First-principles data

Task: estimate the sX-LDA result for a 2D form of monoclinic PtSnO4 (space group C2/m, monoclinic) (1-layer slab).
Answer: ionization energy 9.2 eV

Q: What does HSE12s give for a (010) slab of orthorhombic Zn6Ni5Ir (space group Cmmm, orthorhombic) (slab thickness = 6.1 Å)?
A: The density of electronic states g(E) within roughly 0.2 eV on either side of the Fermi level is 0.357 states/eV per atom.

Q: What does vdW-DF give for Ta substituting for Nb in NbRhNi4 (space group F-43m) (1 in 4) (remark: doubtful: it includes the strain energy of another functional's geometry)?
A: The substitutional energy is -0.2 eV.

Q: What does r2SCAN meta-GGA give for a (11-20) slab of trigonal Zr2O (space group P-3m1, trigonal) (slab thickness = 4.9 Å)?
A: The surface energy σ is 1.8 J/m^2.

Q: What does HSE06 hybrid DFT give for a film with its surfaces parallel to the (100) planes of AlInO3 (thickness ≈ 10 Å, indices referred to the ordered cell)?
A: The theoretical minimum direct band gap is 3.333 eV.

Q: What does r2SCAN meta-GGA give for a film with its surfaces parallel to the (110) planes of ZnNi2Mo (thickness ≈ 7 Å, W substituted for the outermost Mo)?
A: The work function Φ is 4.6 eV.

Q: What does DFT (PBEsol) give for a film with its surfaces parallel to the (001) planes of CeTeCl (thickness ≈ 8 Å, O substituted for the outermost Te)?
A: The theoretical VBM–CBM gap is 0.0 eV.

Q: What does PET-OMAD-S (machine-learned potential) give for W substituting for Sc in Mg6LaSc (space group P4/mmm) (1 in 4)?
A: The substitutional energy is 3.2 eV.